* I loss from SiH₂I₂* to give SiH₂I* and I* on the Si-terminated (110) facet of Mo₃Si already carrying 7.4 Br adatoms per nm², 1.35 nm² cell: RPBE//rev-vdW-DF2 (remark: the layer rearranges into a higher form than its reference, and a lower one may exist; it binds differently on the clean surface) transition-state energy relative to that on the clean surface, both referenced to the gas phase 3.90 eV
* boron nitride [F-43m, cubic], nitrogen vacancy, net spin 1 μB at charge 0 and 0 μB at charge -1: HISS mass-weighted displacement ΔQ between charge states 0 and -1 1.68 amu^½ Å, maximum displacement of any atom between the q = 0 and q = -1 geometries 0.23 Å
* clean RuAl(110) surface, N atom (bonded to 2 H and C, and to Ru of the surface) of intact adsorbed EtNH2, coverage 1.00 per nm²: r2SCAN on r2SCAN+rVV10 geometries Bader charge on N in the ground state -1.15 e, final-state Bader charge of N, including the core-hole charge -1.25 e, core-hole-induced increase in the adsorbate's Bader electron count (overestimates CT) 0.44
* isolated Pb atom on a suspended pristine 1H-MoSe₂ monolayer: RPBE on r2SCAN+rVV10 geometries (remark: not checked against measurements; assumes that the spin changes freely) energy barrier for passing through the monolayer from the landing site 5.87 eV
* N₂H₄ adsorbed on Ru(0001) precovered with trimethylenemethane at 2.9 per nm², 1.02 nm² cell, tmm: trimethylenemethane: rev-vdW-DF2 closest N(ads)–Ru(surf) contact 2.16 Å, intramolecular N–H bond length of the adsorbed species 1.03 Å, r(N–N) within the adsorbate 1.47 Å
* isolated Al atom on a graphene sheet under 1.5% in-plane biaxial tensile strain: transition-state theory on r2SCAN+rVV10 (remark: this method missed its lab check on barriers; only a scale, as the barrier is under 3 kT) per-path rate constant for hopping in the lowest-barrier direction at 250 °C 2.2e+11 s⁻¹, per-path rate constant for hopping in the lowest-barrier direction at 400 °C 3.7e+11 s⁻¹
* amorphous indium gallium zinc oxide with an atomic ratio of In:Ga:Zn = 1:4:1, O atom (bonded to 1 In, 1 Ga and 1 Zn; 3.21 Å from the defect) at an O vacancy holding two H (charge +2; as one H on metal and a hydroxyl; the missing O was bonded to 1 In, 1 Ga and 2 Zn; nearest metals Zn at 1.9 Å, Zn at 2.0 Å, Ga at 2.2 Å, In at 2.4 Å and Ga at 3.5 Å): HSE06 on r2SCAN geometries (remark: such values missed their lab check; a learned potential made the glass; the structure isn't a minimum in HSE06) NQCC C_Q for ¹⁷O 4.63 MHz
* interstitial O near the interface of SiO2 on the polar faces of 4H-SiC (model 3), 2.8 Å into the amorphous SiO2 from interface 1, the Si face, (0001), of 4H-SiC against SiO2, bonded to 2 Si at charge 0, bonded to 2 Si at charge -2: HSE06 (remark: one site in one model; the defect moves or rebonds away from this site) net magnetic moment (spin only) in charge state 0 0.00 μ_B, shortest bond length of the O atom, to Si, charge state 0 1.617 Å, IAO atomic charge of O for the defect in charge state 0 -0.91 e
* amorphous HfO₂ surface at a coverage of 6.7 OH per nm², Cl atom (bonded to Sn, and to Hf of the surface) of intact adsorbed SnCl4, coverage 0.84 per nm²: r2SCAN ΔSCF on r2SCAN+rVV10 geometries (remark: its lab check passed, but had no case like this; one small patch, and a learned potential made the glass) Cl 2p3/2 binding energy (referenced to the vacuum level of the adsorbate-free surface, calibrated to one measured line) 203.21 eV
* bixbyite indium oxide [Ia-3, cubic], zinc substituting for indium next to fluorine in an interstitial position, charge -1, spin 1/2, on the In site with 6 O at a mean 2.18 Å, about C1 symmetry, nucleus: In with 6 O at 2.11 to 2.24 Å, 3.53 Å from the atom with the most spin: HSE06 (remark: the isotropic part lacks core polarization) isotropic hyperfine coupling constant a_iso for ¹¹⁵In -16.9 MHz, b(¹¹⁵In) (A∥ = a + 2b) 0.39 MHz
* monoclinic ZrO2 [P21/c], Y on Zr's site, net spin 1 μB at charge 0 and 0 μB at charge -1: HSE06 (remark: the same atoms are lower as another defect; from an extrapolated curve; such values missed their lab check) lattice relaxation energy in charge state 0, starting from the relaxed structure of charge state -1 1.02 eV, Huang–Rhys factor on the q = 0 potential energy surface, starting from the q = -1 structure 27
* ditantalum nitride [P-3m1, trigonal], suspended (0001)-oriented film, 2.94 nm in thickness,, 18 atomic layers, both faces Ta-terminated and cut 1.26 Å above the next N layer, 300 K, current along [11-20]: RPBE on rescaled r2SCAN geometries (remark: not checked against measurements) ballistic conductance per unit width at E − EF = -0.2 eV 22.2 G₀/nm, ballistic conductance per unit width at E − EF = -0.1 eV 19.7 G₀/nm, ballistic conductance per unit width at E − EF = +0.1 eV 21.5 G₀/nm, ballistic conductance per unit width at E − EF = +0.2 eV 22.4 G₀/nm
* α-quartz silica [P3₂21, trigonal], mercury substituting for silicon, charge +1, spin 3/2, about C1 symmetry, nucleus: O with 1 Si at 1.62 Å and 1 Hg at 1.93 Å, 2.97 Å from the atom with the most spin: HSE06 (remark: a lower, rearranged state exists; the ground state is unsure) net p-electron spin within the atom's projector augmented-wave sphere 0.107 electrons
* Al(C₂H₅)₃* ⟶ Al(C₂H₅)₂* + C₂H₅* on Al/Co-terminated CoAl(110) with a prior C₂H₅ areal density of 4.4 per nm², 0.91 nm² cell: harmonic transition-state theory on rev-vdW-DF2 (remark: this method missed its lab check on clean surfaces' barriers; the layer rearranges into a higher form than its reference, and a lower one may exist; getting through the layer probably has a higher barrier; may be too fast, as any rise to the separated fragments isn't counted) log10 of the probability of reaction per impinging gas molecule at 300 °C, provided the layer does not block it -7.0
* HfZrO4 [Pc], Mg on Hf's site next to N on O's site, polar orthorhombic phase, Hf and Zr in alternate (001) planes, charge -1, at a 3-fold site of O, C1 symmetry, local vibrational mode: the only one, mainly a stretch of O-N: r2SCAN (remark: its lab check passed, but had no case like this; may lie within the host's longitudinal optical band) mode frequency (harmonic) 813 1/cm, harmonic wavenumber after ¹⁴N → ¹⁵N isotopic substitution at the defect N atom 796 1/cm, ω_harm (¹⁶O→¹⁸O, one O at 1.52 Å from defect N) 798 1/cm
* amorphous Ga2O3, O atom (of a hydroxyl; neighbours Ga at 1.88 Å (which has 4 O), Ga at 1.96 Å (5 O); H at 0.982 Å; 0.98 Å from the defect) at interstitial H (charge +1; as a hydroxyl; nearest metals Ga at 2.5 Å, Ga at 2.5 Å, Ga at 2.7 Å, Ga at 2.9 Å and Ga at 3.1 Å): r2SCAN with a full core hole (remark: such values missed their lab check; a learned potential made the glass) shift in the O K-edge absorption threshold with respect to the same atom without the defect 1.67 eV, O K-edge NEXAFS centroid shift referenced to the same atom without the defect 0.93 eV